First-principles data

harmonic transition-state theory on RPBE//rev-vdW-DF2 gives the reaction Ir(cyclo[CCH2CH2CHCHCH2CH2CH])(MeCp)* → Ir(MeCp)* + cyclo[CCH2CH2CHCHCH2CH2CH]* on Ir(111) precovered with 5.0 O per nm² (1.61 nm² cell) (remark: an adsorbate's ring lies on the surface, and has nearly left its metal; only an estimate, as no saddle converged) a log10 of the forward rate constant in s⁻¹ (200 °C) of -8.5, a log10 of the forward rate constant in s⁻¹ (300 °C) of -4.7 and a log10 of the forward rate constant in s⁻¹ (400 °C) of -2.0.

LAK on r2SCAN geometries gives an O atom (bonded to 1 Ga and 3 Zn at 1.87 to 2.08 Å) in amorphous gallium zinc oxide with an atomic Ga:Zn ratio of 1:1 (defect-free, quenched sample 8) (remark: such values missed their lab check; a learned potential made the glass) a quadrupole coupling C_Q of ¹⁷O of -1.77 MHz.

LAK on r2SCAN geometries predicts that a Ga atom (bonded to 4 O at 1.82 to 1.91 Å) in non-crystalline In–Ga–Zn oxide with [In]:[Ga]:[Zn] = 3:2:1 (defect-free, quenched sample 5) (remark: such values missed their lab check; a learned potential made the glass) has a quadrupole coupling C_Q of ⁷¹Ga of -17.4 MHz.

LC-ωPBE gives a Ge dangling bond backed by two Si and one Ge near the interface of SiO2 on relaxed Si0.25Ge0.75(001) (0.9 Å into the Si0.25Ge0.75 from interface 1, total charge 0, reaction: Ge• + HF → Ge-F + H) (remark: one path at one site in one model; the released atom ends up bonded, not free; an end point may not be fully relaxed; the products have a lower arrangement; not checked against measurements) a reverse barrier of 1.17 eV and a reaction energy (final less initial state) of 0.45 eV.

r2SCAN predicts that Si at the coincidence interface of Ru(0001) with Ti(0001) (one solute atom per 1.01 nm², matched at 16:13 surface cells, rotated by 13.9°, Ti strained by 2.2% and 2.2%) (remark: not checked against measurements; an idealized interface, with no sites tried inside the Ti; a lower structure may exist; the conductor would break within itself first) has a free-surface segregation energy from a substitutional site in bulk Ru (negative if bound) (solute on the Ti fracture surface) of 0.15 eV.

HSE06 predicts that Au on Hf's site in HfSiO4 (I41/amd) (with the pure elements as reservoirs) (remark: a hybrid suits this metal reservoir poorly; not checked against measurements) has a formation energy with Fermi level in mid gap of 12.77 eV, a most stable charge with Fermi level in mid gap of -2 e, a formation energy with Fermi level at valence band top (charge +3) of 14.17 eV, a formation energy with Fermi level at valence band top (charge +2) of 14.37 eV, a formation energy with Fermi level at valence band top (charge +1) of 14.90 eV and a formation energy with Fermi level at valence band top (charge 0) of 15.59 eV.

r2SCAN-D4//ωB97X-D3(BJ) predicts that the vapor-phase exchange reaction [Sn(N(CH3)2)4] + Al(CH3)3 → [Sn(N(CH3)2)3(CH3)] + [Al(N(CH3)2)(CH3)2] (remark: not checked against measurements) has a reaction enthalpy at 298 K of -82.5 kJ/mol.

r2SCAN+rVV10 predicts that a freestanding β-phase ZrNCl monolayer with one N atom replaced by P (remark: not checked against measurements) has a formation energy when neutral (from black P and N2 gas) of 4.32 eV.

harmonic transition-state theory on RPBE//rev-vdW-DF2 predicts that the reaction CH3CH2CH* → CH3CH2C* + H* on Rh(100) has a log10 of the forward rate constant in s⁻¹ (200 °C) of 12.2, a log10 of the forward rate constant in s⁻¹ (300 °C) of 12.4, a log10 of the forward rate constant in s⁻¹ (400 °C) of 12.5 and a log10 of the backward rate constant in s⁻¹ (300 °C, per site at unit coverages) of 5.5.

PW6B95-D3(BJ)//ωB97X-D3(BJ) predicts that the gas-phase ligand exchange Nb((CH3)3CN)(N(CH3)2)3 + SiH2I2 → Nb((CH3)3CN)(N(CH3)2)2I + SiH2IN(CH3)2 (remark: not checked against measurements) has a transition-state enthalpy at 298 K (relative to the separated reactants, singlet path, step 2 of 2) of -49.2 kJ/mol.

HSE06 gives the C-for-Si substitution in the near-interface region of the Al2O3/4H-SiC(0001) stack (3.4 Å into the 4H-SiC from interface 1, the Si face, (0001), of 4H-SiC against Al2O3, at a site bonded to 4 C) (remark: one site in one model) a net spin moment (charge state 0) of 0.00 μB, a length of the C atom's shortest bond, to C (charge state 0) of 1.660 Å and an intrinsic atomic orbital (IAO) charge of the C atom (charge state 0) of 0.10 e.

HSE06 ΔSCF predicts that a Si atom (bonded to 1 H at 1.46 Å, 2 O at 1.61 to 1.66 Å and 1 N at 1.73 Å; bonded to the added H; 1.8 Å into the amorphous SiO2 from the interface at the Si face (0001) of 4H-SiC) at an O vacancy with added 2 H (charge +2; 1.3 Å into the amorphous SiO2 from the interface at the Si face (0001) of 4H-SiC) in a stack of 4H-SiC substrate with its polar faces covered by nitrided SiO2 (remark: atoms' shifts narrowly missed their lab check; one small model of the interface; the frozen core made Si's shifts 12% too large in test molecules) has a core-level Si 2p binding-energy shift (relative to the same atom without the defect) of 0.05 eV.